Computed values

[GW (G0W0 from PBE)] SnSi2 in No. 119: calculated direct band gap = 0.721 eV
[PET-OMat-S (machine-learned potential)] IrPtNi2Si4 in No. 6: ΔHf = -0.59 eV atom⁻¹